Computed values

| formula | symmetry | system | method | remark | result |
|---|---|---|---|---|---|
| BeMnO2 | I-42d | on the lattice of BeCdO2 | HSE06 hybrid DFT | - | second-order elastic constant C44 93.83 GPa; largest on-site spin moment 4.551 μ_B; ν (Hill average) 0.265; v_L (polycrystal) 7.165 km s⁻¹; polycrystalline shear wave velocity 4.050 km s⁻¹; Θ_D (elastic) 613.9 K |
| Zn2Cd2S2TeSe | P4/mmm | - | PET-MAD-S 1.6 (machine-learned potential) | - | second-order elastic constant C44 33.74 GPa; ν (Hill average) 0.303; v_L (polycrystal) 4.376 km s⁻¹; polycrystalline shear wave velocity 2.327 km s⁻¹; Θ_D (elastic) 279.5 K |
| BaSrTiS4 | I4mm | - | SevenNet-l3i5 (machine-learned potential) | - | second-order elastic constant C44 22.09 GPa; ν (Hill average) 0.296; v_L (polycrystal) 4.841 km s⁻¹; polycrystalline shear wave velocity 2.607 km s⁻¹; Θ_D (elastic) 296.2 K |
| Cd2SeO | P-4m2 | - | PBEsol+U | - | second-order elastic constant C44 14.16 GPa; ν (Hill average) 0.408; v_L (polycrystal) 3.731 km s⁻¹; polycrystalline shear wave velocity 1.472 km s⁻¹; Θ_D (elastic) 179.8 K |
| Lu2Pd3ZnSi4 | P-4m2 | - | MACE-MPA-0 (machine-learned potential) | - | second-order elastic constant C44 26.53 GPa; ν (Hill average) 0.390; v_L (polycrystal) 4.485 km s⁻¹; polycrystalline shear wave velocity 1.907 km s⁻¹; Θ_D (elastic) 250.0 K |
| In4As3Sb | P-4m2 | - | r2SCAN meta-GGA | - | second-order elastic constant C44 34.24 GPa; ν (Hill average) 0.290; Vickers hardness (empirical model) 3.927 GPa; v_L (polycrystal) 3.980 km s⁻¹; polycrystalline shear wave velocity 2.165 km s⁻¹; Θ_D (elastic) 231.1 K |
| IrCo4Ni3 | P3m1 | - | PET-OMat-S (machine-learned potential) | - | second-order elastic constant C44 84.91 GPa; ν (Hill average) 0.294; v_L (polycrystal) 5.656 km s⁻¹; polycrystalline shear wave velocity 3.057 km s⁻¹; Θ_D (elastic) 449.5 K |
| Sr2Ca2SbBiSe | I4mm | - | PET-MAD-S 1.6 (machine-learned potential) | - | second-order elastic constant C44 19.51 GPa; ν (Hill average) 0.228; v_L (polycrystal) 4.031 km s⁻¹; polycrystalline shear wave velocity 2.393 km s⁻¹; Θ_D (elastic) 240.2 K |
| Cd2SeTe | R3m | fixed Hg2SeTe cell | Stillinger-Weber (force field) | - | second-order elastic constant C44 22.32 GPa; ν (Hill average) 0.280; v_L (polycrystal) 3.695 km s⁻¹; polycrystalline shear wave velocity 2.041 km s⁻¹; Θ_D (elastic) 215.9 K |
| LaY2Fe9 | R-3m | - | SevenNet-l3i5 (machine-learned potential) | - | second-order elastic constant C44 24.88 GPa; ν (Hill average) 0.367; v_L (polycrystal) 4.374 km s⁻¹; polycrystalline shear wave velocity 2.004 km s⁻¹; Θ_D (elastic) 267.9 K |
| Zn2N | P42/mnm | - | PET-OMat-S (machine-learned potential) | - | second-order elastic constant C44 20.19 GPa; ν (Hill average) 0.330; v_L (polycrystal) 4.939 km s⁻¹; polycrystalline shear wave velocity 2.487 km s⁻¹; Θ_D (elastic) 352.5 K |
| Zr4Cu3 | I4/mmm | - | EAM (force field) | - | second-order elastic constant C44 58.59 GPa; ν (Hill average) 0.343; v_L (polycrystal) 4.606 km s⁻¹; polycrystalline shear wave velocity 2.253 km s⁻¹; Θ_D (elastic) 291.1 K |
| Ta5Mn4Co | P4/mmm | - | MACE-MPA-0 (machine-learned potential) | - | second-order elastic constant C44 87.86 GPa; ν (Hill average) 0.320; v_L (polycrystal) 5.157 km s⁻¹; polycrystalline shear wave velocity 2.654 km s⁻¹; Θ_D (elastic) 364.7 K |
| Mg4Au3Sb | I4/mmm | - | PET-MAD-S 1.6 (machine-learned potential) | doubtful: it relaxed to a cell whose proportions differ from the given one's by over 8% | second-order elastic constant C44 25.70 GPa; ν (Hill average) 0.405; v_L (polycrystal) 3.084 km s⁻¹; polycrystalline shear wave velocity 1.230 km s⁻¹; Θ_D (elastic) 155.4 K |
| TiV2Cr | Fm-3m | - | GGA-PBEsol | - | second-order elastic constant C44 19.72 GPa; ν (Hill average) 0.417; v_L (polycrystal) 6.016 km s⁻¹; polycrystalline shear wave velocity 2.272 km s⁻¹; Θ_D (elastic) 325.4 K |
| CH4N2O | P4/nmm | - | SevenNet-0+D3(BJ) (machine-learned potential) | - | second-order elastic constant C44 2.24 GPa; ν (Hill average) 0.371 |